Crystal  Symmetry  Functional  Result
Ba2Fe3O7  R3m  hybrid DFT (HSE06)  calculated least direct gap 4.21 eV; density 4.08 g/cm³; energy above competing phases 12 meV/atom
Co2Sn13  P-1  DFT (r2SCAN)  density 7.11 g/cm³; energy above competing phases 126 meV/atom; cohesive energy 3.33 eV/atom; states at Fermi level 0.35 per eV per atom